HSE06 gives nitrogen on a lattice site (N_{Ge}) in germanium (spin state with total moment 0 μB for defect charge +1 and 1 μB for defect charge 0) a mass-weighted displacement ΔQ between the charge states (+1/0) of 0.85 amu^½ Å and a largest displacement of an atom between the charge states (+1/0) of 0.02 Å.
HSE06 gives Os on Si's site in α-quartz SiO2 (P3221) (net spin 2 μB at charge -2 and 3 μB at charge -3) (remark: an unsure charge correction) a mass-weighted displacement ΔQ between the charge states (-2/-3) of 4.01 amu^½ Å and a largest displacement of an atom between the charge states (-2/-3) of 0.35 Å.
HISS gives molybdenum on a lattice site (Mo_{C}) in diamond (carbon) (spin state with total moment 1 μB for defect charge +1 and 2 μB for defect charge 0) a mass-weighted displacement ΔQ between the charge states (+1/0) of 0.37 amu^½ Å and a largest displacement of an atom between the charge states (+1/0) of 0.03 Å.
r2SCAN predicts that Ir on Hf's site in monoclinic HfO2 (P21/c) (net spin 1 μB at charge -4 and 0 μB at charge -5, in a metastable form at charge -4) (remark: it has rearranged away from the named sites; one charge is never the lowest (negative U)) has a mass-weighted displacement ΔQ between the charge states (-4/-5) of 5.99 amu^½ Å and a largest displacement of an atom between the charge states (-4/-5) of 0.53 Å.